Calculated properties

Ag₃Cu₂ in Immm, cell parameters taken from Au₂Ag₃ / GGA-PBEsol / lowest optical phonon at the zone centre (negative if imaginary): 37.74 cm⁻¹
CuSn₃O₄ in Amm2 / r2SCAN+rVV10 / lowest optical phonon at the zone centre (negative if imaginary): 72.44 cm⁻¹
Ta₃CN₂ in Amm2 / r²SCAN / lowest optical phonon at the zone centre (negative if imaginary): 131.3 cm⁻¹
AlCu in Pm3̄m, +0.8% (001) biaxial strain / LDA (remark: doubtful: the k-mesh, or the interpolation on it, may be too coarse) / lowest optical phonon at the zone centre (negative if imaginary): 259.6 cm⁻¹
Sn₃Ga₃Au₂CuZr₃ in P1̄, (010) plane strained biaxially by -3%, remaining dimensions unchanged / GGA-PBEsol / lowest optical phonon at the zone centre (negative if imaginary): 44.88 cm⁻¹
InAsO₄ in I4₁/a / LDA / lowest optical phonon at the zone centre (negative if imaginary): 126.5 cm⁻¹ / mean electronic relative permittivity: 4.632 / long-wavelength refractive index (mean over directions): 2.152
V5Ga in Cmmm / LDA / lowest optical phonon at the zone centre (negative if imaginary): 139.2 cm⁻¹
Ag₃SeF in R3 / r²SCAN / lowest optical phonon at the zone centre (negative if imaginary): 45.50 cm⁻¹
AlIn₂Ir₃ in P4/mmm, +1.2% (001) biaxial strain / r²SCAN / lowest optical phonon at the zone centre (negative if imaginary): 62.94 cm⁻¹
NiMnTiHf in P4mm / HSE / lowest optical phonon at the zone centre (negative if imaginary): 115.4 cm⁻¹
PbTl₂HgBr₄ in C2/m, -1.5% (010) biaxial strain / GGA-PBEsol / lowest optical phonon at the zone centre (negative if imaginary): 14.63 cm⁻¹ / mean electronic relative permittivity: 6.514 / long-wavelength refractive index (mean over directions): 2.552
Ga₅AsSb₄ in Imm2 / GGA-PBEsol / lowest optical phonon at the zone centre (negative if imaginary): 47.65 cm⁻¹ / mean lattice thermal conductivity at 300 K: 16.77 W/(m K) / mean lattice thermal conductivity at 300 K with a single isotope of each element: 17.01 W/(m K)
Bi₂YLa in R3̄m, -1% (101̄0) biaxial strain / r²SCAN / lowest optical phonon at the zone centre (negative if imaginary): 84.32 cm⁻¹
Al₂Fe₇ in P3̄m1, P = 6 GPa / CHGNet 0.3.0 (machine-learned potential) / lowest optical phonon at the zone centre (negative if imaginary): 76.62 cm⁻¹
CaScNi2Al4 in Amm2 / MACE-MPA-0 (machine-learned potential) / lowest optical phonon at the zone centre (negative if imaginary): 132.2 cm⁻¹
NaIn2GaI4 in P2/m, -1.5% uniaxial strain along [001] / r²SCAN / lowest optical phonon at the zone centre (negative if imaginary): 24.02 cm⁻¹ / mean electronic relative permittivity: 6.006 / long-wavelength refractive index (mean over directions): 2.451